## Zn11SnTe8Se4 (space group P1)
r2SCAN+rVV10 results
modulus of rigidity: 23 GPa
tensile modulus: 59 GPa

## Ba3O(TeO3)2 (space group C2/c)
r2SCAN results
average surface energy γ_avg of the Wulff particle: 0.25 J/m2
proportion of the equilibrium particle surface occupied by the dominant facet type: 52 %
flatness of the minimum-surface-energy crystal shape: 2.03
elongation of the equilibrium morphology: 1.26
sphericity Ψ of the equilibrium particle shape: 0.76
formation energy at a particle size of 5 nm: -2.135 eV atom⁻¹

## Hf2NbOs4Ga (space group P4/mmm), dilute Cu solute
r2SCAN results
Cu solution enthalpy: 0.95 eV
enthalpy of solution of Cu at saturation: 1.00 eV
Cu-induced volume change per dopant atom: -0.6 Å^3
enthalpy of solution at saturation relative to that from the pure element: 0.05 eV

## Mg4TiO5 (0 0 1) surface (space group I4/mmm)
r2SCAN results
surface formation energy: 0.9 J/m2

## Sn3WSe5 (space group Pc)
HSE06+D3 results
total magnetic moment per atom: 0.0 Bohr magnetons per atom

## MnCoGe2 (1 0 1) surface (space group P21)
r2SCAN results
electron work function: 4.7 eV

## RbHfAsS (space group P4/nmm)
r2SCAN results
formation energy per atom: -1.3 eV atom⁻¹

## Pd5AlTe2 (space group I4/mmm)
r2SCAN results
formation energy per atom: -0.5 eV atom⁻¹

## Ca6(BrO)2(O2)5 (space group P-1)
r2SCAN+rVV10 results
average volume per atom: 14 Å3/atom

## PrAl3C3 (space group P-6m2)
HSE06 results
remark: 4f levels left out
calculated minimum direct energy gap: 1.36 eV
calculated SOC-corrected band gap: 0.55 eV

## Y2Ru3Ir (0001) surface (space group R-3m)
r2SCAN results
electron work function: 2.8 eV

## NaSr7O7F (space group P213)
PBEsol results
total magnetic moment per atom: 0.0 Bohr magnetons per atom

## MgBe4Se2S3 (space group C2)
HSE06 with spin-orbit coupling where it matters, at 300 K results
hole density-of-states effective mass (HSE06): 0.88 m_e

## Cu6HfWTe4Se4 (space group F-43m), point defect v_Cu⁰
r2SCAN results
M_tot(with vacancy) − M_tot(pristine): 0.00 μB

## InAlCl4 (space group P21/c)
r2SCAN results
incompressibility: 10 GPa

## ZnGeTe2 (space group P3m1), point defect H_i
the study of a defect (r2SCAN+rVV10, against HSE06's band edges) results
E_f(defect) at E_F = (E_V + E_C)/2 for the most favorable chemical potentials: 1.70 eV

## Ca2GaSbO6 (space group P21/c)
r2SCAN+rVV10 results
formation energy per atom: -2.6 eV atom⁻¹

## LaBi10CuTa4O28 (space group P1)
HSEsol results
calculated minimum direct energy gap: 1.25 eV
calculated SOC-corrected band gap: 1.19 eV
density: 9.21 g/cm3
signed distance to the hull of all other phases (positive above): 64 meV/atom

## Nb4PtZn2 (space group Cmmm)
r2SCAN results
density: 10.17 g/cm3
signed distance to the hull of all other phases (positive above): 41 meV/atom
cohesive energy per atom: 5.23 eV atom⁻¹
density of states at the Fermi level: 0.58 per eV per atom

## SnIrTe (space group P21/c)
QSGW with the vertex results
vertex-corrected QSGW band gap: 0.25 eV
vertex-corrected QSGW direct band gap: 0.62 eV

## Cu2MgSiTe4 (space group I-42m)
r2SCAN+rVV10 results
density: 5.23 g/cm3
signed distance to the hull of all other phases (positive above): 25 meV/atom
cohesive energy per atom: 3.43 eV atom⁻¹

## Rh4InSn3 (space group R3)
r2SCAN results
modulus of rigidity: 54 GPa
tensile modulus: 145 GPa

## KCa2Au4 (1 1 0) surface (space group I4/mmm)
r2SCAN results
surface formation energy: 0.5 J/m2

## MnHfO3 (space group Ibca)
r2SCAN+U results
total magnetic moment per atom: 0.0 Bohr magnetons per atom

## Ba12Br5F19 (space group P-62m)
r2SCAN results
incompressibility: 54 GPa

## Hf2Zr4AgHg (0 0 1) surface (space group Pmmm)
r2SCAN+rVV10 results
surface formation energy: 2.1 J/m2

## SrY2Al2O7 (space group I4/mmm)
r2SCAN+rVV10 results
formation energy per atom: -3.6 eV atom⁻¹

## WNiP6 (space group C2/m)
r2SCAN results
formation energy per atom: -0.1 eV atom⁻¹

## TlY5Al12N18 (space group Cm)
r2SCANh results
calculated SOC-corrected band gap: 3.06 eV
density: 4.58 g/cm3
signed distance to the hull of all other phases (positive above): 137 meV/atom

## magnesium nitride chloride (space group R-3m)
r2SCAN results
total magnetic moment per atom: 0.0 Bohr magnetons per atom

## TaSe (space group R-3m)
r2SCAN+D4 results
formation energy per atom: -0.7 eV atom⁻¹

## LiZr2N3 (space group Immm)
r2SCAN results
total magnetic moment per atom: 0.0 Bohr magnetons per atom